bare Mo(110) slab, reaction MoO2Cl2 → MoO2Cl2* (between the inhibitors) at a full inhibitor layer of 1-hexyne (bound by BuCCH → C6H9* + ½ H2; 5.9 per nm²), less one molecule per cell,, 1.54 nm² cell, gas at 10 Pa by transition-state theory on optB88-vdW//r2SCAN+rVV10 (remark: not checked against measurements; from a constrained structure, not a true saddle; the top may be a constrained point on the way into the layer; with estimated vibrations) → log10 of the rate constant of the reaction from the adsorbed state in s⁻¹ (400 °C) 8.1
alpha-alumina, vacancy–H defect pair (V_{O}–H_{i}), charge -3, C1 symmetry, local vibrational mode: the 2nd highest of 3 by r²SCAN → harmonic wavenumber 1525 cm-1, harmonic wavenumber (D in place of the defect's H) 1104 cm-1
free-standing (01-11) film of 6 cation layers cut from hexagonal (P-3m1) La2O3, indexed on a 3.9 × 3.9 × 6.1 Å cell, in-plane lattice relaxed, with areas as cut, bare by r2SCAN+rVV10 (remark: not checked against measurements) → lower principal in-plane strain from the bulk's lattice (positive if tensile) -1.89 %, higher principal in-plane strain from the bulk's lattice (positive if tensile) -0.87 %, energy gained by relaxing the in-plane lattice 7.2 meV per cation
pristine monoclinic HfO2(-111), one impact of a neutral 50 eV Ar atom, incident along the normal, aimed at a point 0.1 Å from the highest Hf atom, on a line that passes 1.69 Å from O at the top and 0.10 Å from Hf 0.9 Å below the top, slab at 0 K, depths below the host's highest atom, negative above it by r2SCAN molecular dynamics (remark: the pseudopotentials make the closest collision's repulsion too high; one trajectory, not a mean) → kinetic energy of the slab (at 0.8 fs) 0.00 eV, kinetic energy of the slab (at 5 fs) 0.00 eV, kinetic energy of the slab (at 9.2 fs) 0.00 eV, kinetic energy of the slab (at 13.4 fs) 0.02 eV, kinetic energy of the slab (at 17.7 fs) 0.26 eV, kinetic energy of the slab (at 22.8 fs) 6.76 eV
surface Ti vacancy on Si/Ti-terminated TiSi(010) (FeB structure), ideal cut by RPBE + transition-state theory with r2SCAN vibrations (remark: the same calculation in r2SCAN missed its lab check on pure metals' adatoms; uses lower magnetic states in which it wasn't relaxed; this ideal face wouldn't be stable in equilibrium) → log10 of the defect's own diffusion coefficient in cm²/s at 300 °C (across [001]) -14.9, log10 of the surface mass-transport diffusivity δD in cm³/s at 100 °C (across [001], stoichiometric crystal) -35.8, log10 of the surface mass-transport diffusivity δD in cm³/s at 300 °C (across [001], stoichiometric crystal) -26.3, log10 of the surface mass-transport diffusivity δD in cm³/s at 400 °C (across [001], stoichiometric crystal) -23.6
monoclinic IGZO (InGaZnO4) (P2/m), H–O defect pair (H_{i}–O_{i}), Ga and Zn ordered in rows, charge 0, spin 1/2, about C1 symmetry, nucleus: O with 1 Ga at 1.82 Å and 2 Zn at 2.05 to 2.20 Å, with the most spin by r2SCAN on HSE06 geometries (remark: this charge is never the stable one; in a test radical the isotropic part was over 25% off the all-electron value) → isotropic ¹⁷O hyperfine coupling a -76.9 MHz, axial ¹⁷O hyperfine coupling b (A∥ = a + 2b) -96.9 MHz
gas-phase reaction WOBr4 → WBr4 + O by a collision-limit estimate on r2SCAN-D4//PBE0-D3(BJ) with Lindemann falloff (remark: not checked against measurements) → log10 of an upper bound on the rate constant in s⁻¹ (300 °C, in 100 Pa of N2) -36.4
(0001)-oriented β-Si3N4 with a mixed surface termination of F (6.0 per nm²) and NH (6.0 per nm²), reaction Si* + F* + SiCl4(g) → SiCl* + SiFCl3(g) at a top Si atom (originally bonded to 3 N and 1 F), 1.50 nm² cell by ωB97M-V//r2SCAN+rVV10 (remark: not checked against measurements) → reaction energy of the ligand's uptake 0.08 eV
Si(100)-(2×1) surface made up of H–Si–Si–OH dimers with all OH groups on one side of the row, band of the skeletal bend at N bonded to two C and Hf (mixed with the skeletal bend at Hf bonded to three N and O; 2 modes per cell) at the reacting site after the step O-H* + Hf(NEtMe)4 → O-Hf(NEtMe)3* + HNEtMe, 1.2 nm² cell by GGA-PBEsol (remark: the product may have lower forms) → harmonic wavenumber (intensity-weighted mean) 415 cm-1
insertion reaction RuCl2(CO)3 + SiH2 → Ru(SiH2Cl)Cl(CO)3 in the gas phase by ωB97X-D3(BJ) → Ru-Cl distance (reacting bond in the first reactant) 2.31 Å, Ru-Cl Mayer bond order (reacting bond in the first reactant) 0.95, Hirshfeld charge on the Ru in the first reactant 0.39 e
Ir(111) at a terrace loading of 1.0 F/nm², etch step *IrF2 + *F → IrF3(g) (the Ir is an adatom, and takes F from the terrace), 1.02 nm² cell by r2SCAN+rVV10 (remark: not checked against measurements; a higher saddle may lie on the way; the saddle may be that of another motion) → activation barrier 0.13 eV, reverse barrier (from the adsorbed products) 0.61 eV
OH-terminated α-quartz SiO2(0001) (geminal silanols, 9.7 OH/nm²), etch step (*O)SiF3 + HCl(g) + NH3(g) → *OH + NH3(g) + SiClF3(g) (HCl breaking the last Si-O back bond, with NH3 as the proton's relay; once the site has reacted with 1 HF), 1.44 nm² cell by HSE06-D3(BJ)//r2SCAN+rVV10 → calculated gap of the thin slab with its surface states (before the step) 7.45 eV, highest occupied level of the slab (before the step, relative to vacuum) -9.12 eV, lowest unoccupied level of the slab (before the step, relative to vacuum) -1.67 eV, calculated gap of the thin slab with its surface states (after the step, with any gaseous product gone) 7.42 eV, highest occupied level of the slab (after the step, with any gaseous product gone, relative to vacuum) -9.06 eV, lowest unoccupied level of the slab (after the step, with any gaseous product gone, relative to vacuum) -1.64 eV
amorphous indium-gallium oxide (1:2 In:Ga), O atom (bonded to 2 In and 2 Ga at 2.00 to 2.20 Å), defect-free, quenched sample 1 by r2SCAN with semicore states (remark: such values missed their lab check; a learned potential made the glass) → quadrupole coupling C_Q of ¹⁷O -1.77 MHz
bare 2×1-reconstructed diamond(100), dimers symmetric, following oxygen adsorption to 7.9 × 10¹⁴ cm⁻², 1.01 nm² cell by r2SCAN+rVV10 (remark: a rebuilt layer, which a real surface needn't reach; r2SCAN+rVV10's magnetism here may be an artefact; this method missed its lab check on level shifts) → highest occupied level of the slab (relative to vacuum) -7.63 eV, lowest unoccupied level of the slab (relative to vacuum) -4.98 eV
interstitial K in OH-containing a-SiO2 at one OH group per six Si, charge +1, Fermi level at mid-gap, mean over cells' lowest sites by HSE06 on r2SCAN geometries (remark: not checked against measurements; the glass is a bond-switching model) → solution energy (against a free K atom) -3.65 eV
single Ag atom on suspended h-BN monolayer with a tetravacancy centred on one N whose 6 edge atoms are substituted by O by rev-vdW-DF2 on r2SCAN+rVV10 geometries (remark: the same calculation in r2SCAN+rVV10 missed its lab check) → binding energy (at its deepest site, against the free atom, positive if bound) 0.22 eV, energy relative to the free atom (at the transition state for passing through) 0.63 eV, energy relative to an adatom on the pristine sheet (at its deepest site) -0.04 eV, energy relative to an adatom on the pristine sheet (at the transition state for passing through) 0.80 eV
one F atom on free-standing monolayer h-BN with a four-atom hole (one N and its three neighbours) whose 6 rim atoms are replaced by O, at the transition state for passing through by rev-vdW-DF2 on r2SCAN+rVV10 geometries → net spin moment 1 μB
dissociation of adsorbed CH3CNCH3 into adsorbed CH3NCCH2 and adsorbed H on the Ru/Si-terminated (110) surface of CsCl-type RuSi by harmonic transition-state theory on rev-vdW-DF2 (remark: this method missed its lab check on barriers) → log10 of the forward rate constant in s⁻¹ (200 °C) 2.6, log10 of the forward rate constant in s⁻¹ (300 °C) 4.0, log10 of the forward rate constant in s⁻¹ (400 °C) 5.1, log10 of the backward rate constant in s⁻¹ (300 °C, per site at unit coverages) 9.0
amorphous In-Ga-Zn oxide (In:Ga:Zn = 5:1:3), O atom (bonded to 3 In and 1 Zn; 3.29 Å from the defect) at an O vacancy (charge +2; the missing O was bonded to 3 In and 1 Zn; nearest metals In at 2.3 Å, In at 2.7 Å, Zn at 2.7 Å, In at 2.8 Å and In at 3.4 Å) by HSE06 on r2SCAN geometries (remark: such values missed their lab check; a learned potential made the glass; includes a lasting rearrangement of the glass) → quadrupole coupling C_Q of ¹⁷O -1.80 MHz
SrCp2 adsorbed on bare Cu(111), coverage 1.14 per nm², intact by r2SCAN+rVV10 (remark: this method missed its lab check) → adsorption energy (negative if bound) -1.41 eV
product complex of the gas-phase silylation ScCp3 + SiH4 → Sc(SiH3)Cp2 + CpH, singlet by ωB97M-V//ωB97X-D3(BJ) (remark: not checked against measurements) → enthalpy at 298 K relative to the separated reactants 49.2 kJ/mol
the gas-phase dissociative electron attachment e⁻ + MgCl(OH) → MgCl⁻ + OH by ωB97M-V//ωB97X-D3(BJ) (remark: not checked against measurements) → thermochemical threshold energy at 0 K 3.04 eV
gaseous Ru(allyl)2(CO), name: bis(allyl)(carbonyl)ruthenium by ωB97X-D3(BJ) → Hirshfeld charge on the Ru atom 0.40 e, Hirshfeld charge on each allyl ligand -0.15 e, Hirshfeld charge on the carbonyl ligand -0.10 e
amorphous Hf2Si2O5N2, reaction Hf-O + H2O → Hf-OH + H-O of one molecule with one Hf-O bond, at one 2.21 Å bond picked for a low transition state, with the attacked Hf bonded to 6 O, and the leaving O to 3 Hf at angles of 99° and 137° to the bond by PBE0-D3(BJ) on r2SCAN+rVV10 geometries (remark: barely checked against measurements; a learned potential made the glass; other bonds change too; probably about 0.2 eV too low, to judge by coupled cluster on molecules; the search is unsure in glasses with a metal; the attacked bond doesn't fully break) → transition-state energy (relative to the free gas and the empty glass) -0.84 eV, activation barrier (from the molecule's lowest state beside the bond) 0.83 eV